Compound & Case & Method & Remark & Distance from Fe to Ge (the 10th nearest Ge) [Å] \\
\hline
germanium & Fe_i center, charge +1, 3 unpaired electrons & r²SCAN & rough, as its electronic state depends on the k-points & 2.95 \\